DFT results

compound & case & method & remark & Si IAO charge (ground state) [e] \\
\hline
SiO2 on Si(110) (model 2) & Si atom (bonded to 1 O at 1.67 Å and 3 Si at 2.34 to 2.43 Å; 3.1 Å into the Si from the interface) in a stack & hybrid DFT (HSE06) & one small model of the interface & 0.57 \\